DFT results

compound  space group  case  theory  remark  result
PtGe3Se3Te  P4/mmm  -1% uniaxial strain along [110]  DFT-PBEsol  -  strain-induced change in total energy 0.514 meV/atom; uniaxial stress (tension positive) -0.699 GPa
baddeleyite-type HfO2  -  +2% biaxial strain in the (001) plane  PET-OMat-S (machine-learned potential)  -  strain-induced change in total energy 11.31 meV/atom; average in-plane normal stress (+ tensile, − compressive) 7.617 GPa
Zr3HfN4  R-3m  -2.25% uniaxial strain along [0001], other dimensions held  PET-OMat-S (machine-learned potential)  -  strain-induced change in total energy 7.200 meV/atom; uniaxial stress (tension positive) -8.742 GPa
Ni8PtCoFe2  Amm2  -3.6% uniaxial strain along [001], other dimensions held  EAM (force field)  -  strain-induced change in total energy 15.66 meV/atom; uniaxial stress (tension positive) -13.26 GPa
Ag7Li  Fm-3m  +1.6% uniaxial strain along [110]  PET-OMAD-S (machine-learned potential)  -  strain-induced change in total energy 1.163 meV/atom; uniaxial stress (tension positive) 1.403 GPa
In5P4Sb  I-4m2  -2% uniaxial strain along [100]  DFT-PBEsol  -  strain-induced change in total energy 2.741 meV/atom; uniaxial stress (tension positive) -1.630 GPa
AlTiPr2O6  R-3  -1% uniaxial strain along [0001]  SevenNet-l3i5 (machine-learned potential)  -  strain-induced change in total energy 0.734 meV/atom; uniaxial stress (tension positive) -2.049 GPa
GaInPSb  Pmm2  +1.6% biaxial strain in the (010) plane, other dimensions held  DFT-PBEsol  -  strain-induced change in total energy 5.418 meV/atom; average in-plane normal stress (+ tensile, − compressive) 2.033 GPa
Ti  Fm-3m  -0.8% uniaxial strain along [110]  GFN1-xTB (tight binding)  -  strain-induced change in total energy 0.565 meV/atom; uniaxial stress (tension positive) -1.440 GPa
Al2BiLaO6  R32  +1% biaxial strain in the (0001) plane  MACE-MPA-0 (machine-learned potential)  -  strain-induced change in total energy 2.789 meV/atom; average in-plane normal stress (+ tensile, − compressive) 3.927 GPa
NbHfPb2O6  P4/mmm  -1% uniaxial strain along [001]  DFT-PBEsol  -  strain-induced change in total energy 1.334 meV/atom; uniaxial stress (tension positive) -2.895 GPa
SnSi2O6  C2  -1% uniaxial strain along [001]  rigid-ion Morse (force field)  -  strain-induced change in total energy 0.255 meV/atom; uniaxial stress (tension positive) -0.560 GPa
Cu3Ni  Cmmm  +1.2% biaxial strain in the (100) plane  PET-OMat-S (machine-learned potential)  -  strain-induced change in total energy 2.804 meV/atom; average in-plane normal stress (+ tensile, − compressive) 3.247 GPa
cubic BaSnO3  Pm-3m  +0.5% uniaxial strain along [001]  DFT-PBEsol  -  strain-induced change in total energy 0.214 meV/atom; uniaxial stress (tension positive) 1.195 GPa
δ-GaSe  P63mc  +4.5% biaxial strain in the (0001) plane, other dimensions held  MACE-MPA-0+D3(BJ) (machine-learned potential)  -  strain-induced change in total energy 32.59 meV/atom; average in-plane normal stress (+ tensile, − compressive) 4.241 GPa
GeSi2N4  Pm  -2.4% biaxial strain in the (100) plane  PET-OMat-S+D3(BJ) (machine-learned potential)  -  strain-induced change in total energy 16.81 meV/atom; average in-plane normal stress (+ tensile, − compressive) -10.38 GPa
Sn2Mn5ScC2  I4/mmm  -1.5% biaxial strain in the (110) plane  MACE-MPA-0 (machine-learned potential)  -  strain-induced change in total energy 4.059 meV/atom; average in-plane normal stress (+ tensile, − compressive) -3.387 GPa
Zn2CdS3  Imm2  -0.5% biaxial strain in the (100) plane  PET-OMat-S+D3(BJ) (machine-learned potential)  -  strain-induced change in total energy 0.433 meV/atom; average in-plane normal stress (+ tensile, − compressive) -0.640 GPa
SnPbNF  -  two-dimensional crystal, +1.2% biaxial strain in its plane  PET-OMat-S (machine-learned potential)  doubtful: it relaxed to a cell whose proportions differ from the given one's by over 8%  strain-induced change in total energy 1.605 meV/atom; average in-plane stress (tensile positive) 0.555 N/m
Ru2CeSi2  I4/mmm  -3% biaxial strain in the (100) plane, other dimensions held  MACE-MPA-0 (machine-learned potential)  -  strain-induced change in total energy 28.73 meV/atom; average in-plane normal stress (+ tensile, − compressive) -9.535 GPa
Nb2LiKO6  C2  +2.4% biaxial strain in the (001) plane  PET-MAD-S 1.6 (machine-learned potential)  -  strain-induced change in total energy 10.75 meV/atom; average in-plane normal stress (+ tensile, − compressive) 5.062 GPa
CdZn4Se5  I-4m2  -2% biaxial strain in the (100) plane  PET-OMAD-S (machine-learned potential)  -  strain-induced change in total energy 6.385 meV/atom; average in-plane normal stress (+ tensile, − compressive) -2.188 GPa
PbO  -  two-dimensional crystal, +1% biaxial strain in its plane  DFT (LDA)  -  strain-induced change in total energy 0.950 meV/atom
Ge3Si5  Amm2  +3% biaxial strain in the (001) plane  DFT (r2SCAN)  -  strain-induced change in total energy 18.67 meV/atom; average in-plane normal stress (+ tensile, − compressive) 4.626 GPa
Sn2Au3Pd  C2/m  -0.75% biaxial strain in the (001) plane  PET-MAD-S 1.6 (machine-learned potential)  -  strain-induced change in total energy 0.395 meV/atom; average in-plane normal stress (+ tensile, − compressive) -0.409 GPa
Al2Mg3O6  R3m  +0.8% biaxial strain in the (0001) plane  rigid-ion Morse (force field)  -  strain-induced change in total energy 1.269 meV/atom; average in-plane normal stress (+ tensile, − compressive) 2.403 GPa
TiZrHfSe6  -  two-dimensional crystal, -0.75% biaxial strain in its plane  CHGNet 0.3.0 (machine-learned potential)  -  strain-induced change in total energy 0.517 meV/atom; average in-plane stress (tensile positive) -0.275 N/m
rhombohedral Al4C3  R-3m  -1% uniaxial strain along [0001]  DFT-PBE  -  strain-induced change in total energy 1.374 meV/atom; uniaxial stress (tension positive) -3.551 GPa
Hf3S2Se2Te2  -  two-dimensional crystal, -0.5% biaxial strain in its plane  MACE-MPA-0 (machine-learned potential)  -  strain-induced change in total energy 0.430 meV/atom; average in-plane stress (tensile positive) -0.327 N/m
BN  P63/mmc  +2% biaxial strain in the (0001) plane, other dimensions held  GFN1-xTB (tight binding)  -  strain-induced change in total energy 23.44 meV/atom; average in-plane normal stress (+ tensile, − compressive) 19.44 GPa
CoFe6Mn  P4/mmm  -1.5% biaxial strain in the (001) plane  PET-OMat-S (machine-learned potential)  -  strain-induced change in total energy 3.878 meV/atom; average in-plane normal stress (+ tensile, − compressive) -3.644 GPa
ZrHfS2Se2  P3m1  -1.2% biaxial strain in the (0001) plane  PBE+D3(BJ)  -  strain-induced change in total energy 3.626 meV/atom; average in-plane normal stress (+ tensile, − compressive) -1.993 GPa